First-principles data

Within r2SCAN+rVV10, CaTlSCl (R3m) is found to have a formation energy per atom of -1.84 eV atom⁻¹.
Pd3Se (Cmcm) was studied in r²SCAN, where its average DOS within approximately ±0.2 eV of the Fermi level equals 0.341 states/eV per atom.
Within DD-r2SCANH, SrCa2CuF8 (P-1) (remark: doubtful) is found to have a calculated largest energy gap near the Fermi level of 10.07 eV.
Within OFR2, a neutral vacant Sc site (next to 4 S and 2 Se) in Sc4SeS3 (Pm-3m) (32-atom cell) is found to have an average DOS within approximately ±0.4 eV of the Fermi level of 0.556 states/eV per atom.
LaLu5IrTe2 (Amm2) was studied in optPBE-vdW, where its volume per atom equals 26.7 Å³ per atom.
As measured, undoped PtS2 (P-3m1) has a band gap of 0.95 eV. Within DD-r2SCANH, a substitutional Fe impurity at the Pt site in 1T-PtS2 (P-3m1) (1 in 9) (remark: doubtful: the moment doesn't fit the electron count, so bands are partly filled on this k-mesh) is found to have a calculated largest energy gap near the Fermi level of 0.635 eV, a calculated E_gap (HOMO-LUMO) of 0.000 eV, a total spin moment m_s of the cell of 1 μ_B and a maximum spin magnetic moment on a single atom of 1.125 μ_B.
the (100) YNbN2 surface (Pnma) (11.2 Å film) was studied in r²SCAN, where its work function Φ equals 3.84 eV.
the (100) LaFeSn3 surface (I4mm) (7.0 Å film) was studied in HSE06 (remark: doubtful), where its work function Φ equals 3.75 eV.
Within rev-vdW-DF2, BiAs5Sb2Se4Te8 (Pm) is found to have a formation energy per atom of -0.07 eV atom⁻¹.
The neutral H interstitial in MgTa3B8 (P6/mmm) (48-atom cell, from the pure elements) was studied in PET-OMat-S (machine-learned potential), where its energy of formation equals 1.10 eV.
the (11-20) Cd3HgS2Se2 surface (R3m) (4.2 Å film) was studied in LDA (remark: doubtful: it includes the strain energy of another functional's geometry), where its specific surface energy equals 0.36 J/m^2.
Within GGA-PBEsol, a substitutional N impurity at the O site (site 1 of 6) in Zr3HfO8 (Pmm2) (12.5% N) is found to have a calculated E_gap (HOMO-LUMO) of 0.724 eV.
Within GGA-PBEsol, the (100) PrAu2Si2 surface (I4/mmm) (8.5 Å film) (remark: doubtful: the run may have ended in a false, metastable or unconverged electronic or spin state) is found to have an average DOS within approximately ±0.2 eV of the Fermi level of 1.871 states/eV per atom and a spin polarization near E_F of 82.00 %.
The (11-20) surface of La4Te3S (R-3m) (4.4 Å film) was studied in GGA-PBEsol, where its specific surface energy equals 0.84 J/m^2.
Within HSE06, the (11-20) surface of Zr2PbC (P63/mmc) (6.7 Å film) (remark: doubtful: it includes the strain energy of another functional's geometry) is found to have a specific surface energy of 1.94 J/m^2.
A neutral Ni-on-Sb antisite defect (site 2 of 3) in Nb3Ni5Sb5 (C2) (26-atom cell) was studied in r2SCAN+rVV10, where its calculated E_gap (HOMO-LUMO) equals 0.000 eV.
A neutral Ca-on-Ni antisite in CaPdNi3B (P6/mmm) (36-atom cell) was studied in r²SCAN, where its average DOS within approximately ±0.4 eV of the Fermi level equals 0.426 states/eV per atom.
BaMn2C2 (I4/mmm) was studied in GGA-PBEsol, where its softest optical mode frequency at q = 0 (negative if unstable) equals 80.21 cm⁻¹.
Within GGA-PBEsol, the (100) Zr4N3 surface (I4/mmm) (4.5 Å film) is found to have a specific surface energy of 1.66 J/m^2.
Ag4CdHgBr8 (Amm2) was studied in GFN1-xTB (tight binding), where its hole eff. mass (directional harmonic avg.) equals 2.033 mₑ, its modulus of rigidity (Hill average) equals 3.13 GPa, its Hill-averaged Young's modulus equals 8.40 GPa, its highest zone-center phonon frequency of the computed cell equals 186.7 cm⁻¹, its ΔE_mix vs. I-42m Ag2HgBr4 and I-42m Ag2CdBr4 equals -22.95 meV atom⁻¹ and its Voigt-Reuss-Hill Poisson ratio ν_VRH equals 0.341.
Within AM05, a substitutional Te impurity at the Sb site in Al2AsSb (R-3m) (1 in 13) (remark: doubtful: it includes the strain energy of another functional's geometry) is found to have a ΔE_sub of -0.47 eV.
Within HSE06, Ag substituting for Zr in Ruddlesden-Popper Ba2ZrO4 (I4/mmm) (1 in 5) (remark: doubtful: it includes the strain energy of another functional's geometry) is found to have a ΔE_sub of 12.75 eV.
Within r2SCAN+SOC, a substitutional Zn impurity at the Cu site (site 1 of 4) in Cu9Sn2Sb (C2/m) (1 in 36) is found to have an average DOS within approximately ±0.4 eV of the Fermi level of 0.272 states/eV per atom.
Within SevenNet-l3i5 (machine-learned potential), SrCaSi (P4/nmm) is found to have a modulus of rigidity (Hill average) of 17.01 GPa, a Hill-averaged Young's modulus of 43.71 GPa, an elastic stiffness c11 of 63.73 GPa, an elastic stiffness c12 of 9.40 GPa, an elastic stiffness c13 of 24.90 GPa and an elastic stiffness c33 of 60.67 GPa.